First-principles data

## SnGeSi6 (space group #8)
r2SCAN results
minimum optical phonon frequency ω_min at the Γ point (imaginary modes negative): 75.69 cm^-1

## Pb3SnO6 (space group #148), P = 6 GPa
HSE06 results
remark: without LO-TO splitting
maximum zone-center phonon frequency (no LO-TO splitting): 743 cm^-1

## yttrium sulfide (Y2S3) (space group #70)
DD-r2SCANH results
calculated direct gap E_g,dir: 3.371 eV
observed: Y2S3 (monoclinic, P21/m): band gap = 2.58 eV

## CoBi2O6 (space group #162), +0.8% uniaxial deformation along [0001]
PBEsol results
remark: doubtful: two programs disagree under PBEsol
density of states within about 0.2 eV of the Fermi energy: 0.523 states/eV per atom
spin polarization near the Fermi level: -48.45 %
uniaxial stress (tension positive): 0.214 GPa

## Na2MgHgF6 (space group #146)
r2SCAN results
remark: without LO-TO splitting
maximum zone-center phonon frequency (no LO-TO splitting): 460 cm^-1

## Sn2Si3 (space group #8)
PBEsol results
formation enthalpy: 0.12 eV/atom

## ZrTi3B2S2 (space group #156)
HSE06 results
calculated electronic band gap: 0.00 eV

## CaTlSeI (space group #160)
r2SCAN+rVV10 results
remark: without LO-TO splitting
maximum zone-center phonon frequency (no LO-TO splitting): 212 cm^-1

## GaAl2N3 (space group P3m1), -2% biaxial strain in the (0001) plane
PBEsol results
minimum optical phonon frequency ω_min at the Γ point (imaginary modes negative): 141.7 cm^-1
orientation-averaged phonon thermal conductivity at room temperature: 149.4 W/m-K
κ_L perpendicular to c at room temperature: 180.1 W/m-K
lattice thermal conductivity in the c direction at room temperature: 88.10 W/m-K
average lattice thermal conductivity of the isotopically pure crystal at room temperature: 158.2 W/m-K

## MgCd4S2Se3 (space group #160)
HSE06 results
calculated direct gap E_g,dir: 1.726 eV

## AuHg2GaS4 (space group I-42m)
HSE06 results
calculated direct gap E_g,dir: 0.564 eV
hole effective mass (harmonic mean over directions): 0.237 m0

## β-NiMn, +1.5% uniaxial deformation along [111]
HSE06 results
density of states within about 0.2 eV of the Fermi energy: 0.134 states/eV per atom
spin polarization near the Fermi level: 100 %
largest local spin magnetic moment μ_spin: 4.078 μ_B
ΔE vs. the undeformed cell: 1.773 meV per atom
uniaxial stress (tension positive): 3.405 GPa

## V3CoIr2 (space group #12)
RPA@r2SCAN results
remark: doubtful: the cell and its end members may not have kept one structure
mixing energy relative to VIr and VCo in the P4/mmm structure: -26.21 meV per atom

## Cu4In (space group #87)
PET-OMAD-S (machine-learned potential) results
formation enthalpy: 0.02 eV/atom

## wurtzite aluminum nitride (space group #186), -2.4% biaxial strain parallel to (11-20), zero out-of-plane strain
rMS-RPBEl results
calculated direct gap E_g,dir: 4.731 eV
observed: unstrained AlN (adamantine, P63mc): band gap = 6.2 eV (300 K)

## hafnon (hafnium silicate)
HSE06+BSE results
lowest direct exciton binding energy: 1.037 eV
lowest optically allowed excitonic transition energy: 6.588 eV
refractive index at 589 nm including excitonic effects: 2.011

## 2H-silicon carbide (space group #186)
PBEsol on HSE06 bands with spin–orbit coupling results
isotropic average of the electron mobility at room temperature: 1694 cm² V⁻¹ s⁻¹
300 K electron mobility parallel to the basal plane: 1387 cm² V⁻¹ s⁻¹
electron mobility along the c axis at room temperature: 2308 cm² V⁻¹ s⁻¹
μ_h (300 K, directional average): 141.0 cm² V⁻¹ s⁻¹
μ_h,ab (300 K): 148.4 cm² V⁻¹ s⁻¹
300 K hole mobility along the crystallographic c axis: 126.2 cm² V⁻¹ s⁻¹
observed: SiC (4H, P63mc): electron mobility = 1000 cm²/(V s) (bulk mobility), electron mobility = 1000 cm²/(V s) (in the basal plane, 298 K, low doping), electron mobility = 1000 cm²/(V s) (along c, 298 K, light doping, 1e14 cm-3), hole mobility = 115 cm²/(V s), hole mobility = 120 cm²/(V s) (in the basal plane, 298 K), hole mobility = 120 cm²/(V s) (along c, 298 K)

## Hf2SnN (space group R3m)
PBEsol results
density of states within about 0.2 eV of the Fermi energy: 0.354 states/eV per atom
average Fermi velocity: 6.773 10⁵ m/s
Voigt–Reuss–Hill shear modulus: 86.12 GPa
isotropic Young's modulus in the Voigt–Reuss–Hill (VRH) scheme: 219.6 GPa
elastic stiffness coefficient c11: 269.2 GPa
elastic stiffness coefficient c12: 100.0 GPa

## Rb2N3I (space group #127)
PET-MAD-S 1.6 (machine-learned potential) results
cell volume per atom: 26.6 Å³ per atom

## SrCaBi4O8 (space group #8)
rVV10 results
formation enthalpy: -1.86 eV/atom

## Pt4GaGe (space group P4/mmm)
PBEsol results
bulk resistivity at room temperature: 3.5 micro-ohm cm

## In2Al4P5As (space group #156)
LDA results
cell volume per atom: 22.0 Å³ per atom

## Pt3Pd5 (space group #166)
EAM (force field) results
minimum optical phonon frequency ω_min at the Γ point (imaginary modes negative): 78.68 cm^-1

## CdZn2HgSe3Te (space group Cm)
HSE06 results
formation enthalpy: -0.62 eV/atom